First-principles data

r2SCAN gives interstitial Ar in HfO2 (Pca21) a partial atomic volume of a single added Ar atom of 22.0 Å^3 and a M_tot(host cell + one Ar atom) − M_tot(host cell) of 0.00 Bohr magnetons.
r2SCAN predicts that an interstitial Ar atom (Arᵢ) in Sr₂Pt₇Ga₁₂ (P6̄, no. 174) has a partial atomic volume of a single added Ar atom of 41.0 Å^3 and a M_tot(host cell + one Ar atom) − M_tot(host cell) of 0.00 Bohr magnetons.